cubic CuAu2Zn (Fm-3m, #225) was studied in r²SCAN, where its theoretical energy gap equals 0.00 eV. monoclinic K4MgTe3 (P2_1, #4) was studied in HSE, where its theoretical energy gap equals 2.72 eV. orthorhombic SmTiO3 (Pnma, #62) was studied in r²SCAN (remark: 4f levels left out), where its theoretical energy gap equals 0.06 eV. Lu2Ge2O7 (P21) was studied in HSE, where its theoretical energy gap equals 4.48 eV. orthorhombic Zn(OH)Cl (Pbca, #61) was studied in HSE, where its theoretical energy gap equals 5.34 eV. Within HSE, Na2CuSb (Cmcm) is found to have a theoretical energy gap of 0.98 eV. tetragonal lanthanum oxytelluride (La2O2Te) (I4/mmm, #139) was studied in DD-r2SCANH with spin-orbit coupling, where its theoretical energy gap equals 3.08 eV. monoclinic Gd2MgBe2Si2O10 (P2_1/c, #14) was studied in HSE, where its theoretical energy gap equals 6.66 eV. Within r²SCAN, hexagonal La2Ta3Nb3O18 (P-6, #174) is found to have a theoretical energy gap of 3.78 eV. RbAgZrTeSe2 (Cmcm) was studied in HSE, where its theoretical energy gap equals 0.44 eV. monoclinic KLiCu2Si4O12 (C2/m, #12) was studied in r2SCAN+U, where its theoretical energy gap equals 1.35 eV. tetragonal Mg31Zn8RuO40 (P4/mmm, #123) was studied in HSE, where its theoretical energy gap equals 2.67 eV. Within r²SCAN, monoclinic LiSrCaMg2AlN4 (C2/m, #12) is found to have a theoretical energy gap of 2.06 eV. Within r²SCAN, BaNi2P4 (P6222) is found to have a theoretical energy gap of 0.00 eV. triclinic Zn16ReP7N24 (P1, #1) (no spin) was studied in r2SCANh, where its theoretical energy gap equals 1.43 eV. monoclinic Pm2Zr2O7 (P2_1, #4) was studied in HSE (remark: 4f levels left out), where its theoretical energy gap equals 5.51 eV.